First-principles data

We ran r2SCAN on PbCuF6 (P-1) and found that its largest local magnetic moment (spin contribution) is 0.808 μB.
We ran MGGAC on BaSrPd2Te2 (Pc) and found that its calculated band gap is 0.52 eV.
We ran r2SCAN on a vanadium atom occupying a nickel lattice site in hexagonal perovskite NiBaO3 (1 in 6) and found that its total spin magnetic moment of the cell is 1 μB and its largest local magnetic moment (spin contribution) is 0.362 μB.
When Sn_Al in AlZn2Pt (P63/mmc) (1 in 8) is calculated with PBEsol, the energy of substitution is 1.15 eV.
We ran HSE06 on Pd3B (P6322) and found that its calculated band gap is 0.00 eV. Measurements on Pd3B (Pnma) find a band gap of 0 eV (metallic, no gap).
We ran vdW-DF-cx+U on Zn substituting for Ga in Ag2GaAlO4 (I-4) (1 in 4) (remark: doubtful: a missing or small moment may come from starting with too little spin, or none) and found that its total spin magnetic moment of the cell is 0.001 μB and its largest local magnetic moment (spin contribution) is 0.000 μB.
When Y_Ti in Ti2C (Fd-3m) (1 in 32) is calculated with r²SCAN+SOC, the density of states N(E) averaged over approximately EF ± 0.4 eV is 0.517 states/eV per atom.
When Hf substituting for Ti in Ti2WAl (Fm-3m) (1 in 16) is calculated with PBEsol, the density of states N(E) averaged over approximately EF ± 0.4 eV is 0.671 states/eV per atom.